First-principles data

Crystal; System; Theory; Remark; Transition state energy E_TS (referenced to the free gas and pristine glass) [eV]
amorphous SiBCN with 8% H (modelled as Si28B24N54C8H10); reaction Si-N + CH3OH → Si-OCH3 + H-N of one molecule with one Si-N bond, lowest found in a search over such bonds; rev-vdW-DF2 on r²SCAN+rVV10 geometries; "barely checked against measurements; the glass is a bond-switching model; this glass's gap and easiest reactions may be those of defects; probably about 0.2 eV too low, to judge by coupled cluster on molecules"; -0.49